Calculated properties

| crystal | symmetry | system | functional | result |
|---|---|---|---|---|
| Co4Fe3Ge | P4/mmm | pressure: 4 GPa | HLE17 | density of states within about 0.2 eV of the Fermi level 0.508 states/eV per atom; spin polarisation near the Fermi level -47.43 %; largest spin moment on one atom 2.985 μB |
| Cu3Ti2 | C2/m | - | SG4 | density of states within about 0.2 eV of the Fermi level 0.760 states/eV per atom |
| Mo | P6/mmm | - | MS2 | density of states within about 0.2 eV of the Fermi level 1.320 states/eV per atom; mean Fermi velocity 4.054 10⁵ m/s |
| Ni5Mn | Cmmm | - | HISS | density of states within about 0.2 eV of the Fermi level 0.306 states/eV per atom; spin polarisation near the Fermi level -27.03 %; largest spin moment on one atom 4.307 μB |
| Ru3W5 | Pm | - | SG4 | density of states within about 0.2 eV of the Fermi level 0.836 states/eV per atom |
| Ga4N3Sb | P3m1 | - | HSE06 | density of states within about 0.2 eV of the Fermi level 0.109 states/eV per atom |
| ordered Sr2Sb0.5As0.5 | P4/mmm | - | PBEsol | density of states within about 0.2 eV of the Fermi level 0.520 states/eV per atom; shear modulus (Hill average) 17.10 GPa; Young's modulus (Hill average) 43.70 GPa; elastic constant C11 54.23 GPa; elastic constant C12 29.82 GPa; elastic constant C13 14.31 GPa |
| Ga2La3 | I4/mmm | +3% biaxial strain parallel to (001) | HSE06 | density of states within about 0.2 eV of the Fermi level 1.068 states/eV per atom |
| HfY2N3 | P-3m1 | - | r2SCAN | density of states within about 0.2 eV of the Fermi level 0.177 states/eV per atom |
| RuSi | P4/nmm | at the lattice parameters of PtSi | OFR2 | density of states within about 0.2 eV of the Fermi level 0.792 states/eV per atom; mean Fermi velocity 3.179 10⁵ m/s; spin polarisation near the Fermi level 8.88 %; largest spin moment on one atom 0.476 μB |
| WOBr3 | C2/m | - | r2SCAN | density of states within about 0.2 eV of the Fermi level 0.882 states/eV per atom |
| Ti2Ta2Ru | I4/mmm | on the lattice of Ti2Mo2Ru | rev-vdW-DF2 | density of states within about 0.2 eV of the Fermi level 1.056 states/eV per atom |